* amorphous In-Ga-Zn oxide (In:Ga:Zn = 2:3:1), Ga atom (with a share of the trapped electrons; neighbours O at 1.87, 1.88 and 1.95 Å; nearest metal In at 2.68 Å; 1.64 Å from the defect) at an O vacancy (charge 0; the missing O was bonded to 1 In and 2 Ga; nearest metals Ga at 1.6 Å, In at 1.7 Å, Ga at 2.2 Å, Zn at 2.9 Å and In at 3.1 Å): r2SCAN (remark: such values missed their lab check; a learned potential made the glass) ⁷¹Ga C_Q 17.3 MHz, asymmetry parameter of the nuclear quadrupole interaction 0.72